{"compound": "Y-decorated O vacancy (2 Y for 2 adjacent Hf) near the interface of m-HfO2(001) on a-SiO2", "system": "0.7 Å from interface 1, on the monoclinic HfO2 side", "method": "DFT (r2SCAN)", "remark": "one site in one model; the same calculation in HSE06 missed its lab check", "(0/-1) charge transition level above the VBM of monoclinic HfO2 [eV]": 4.36}